Simulation summary

When ordered PdGe0.5Si0.5 (P2_1, monoclinic) is calculated with DFT-PBEsol, the Pd-site bond length averaged over the 13 nearest neighbours is 2.843 Å.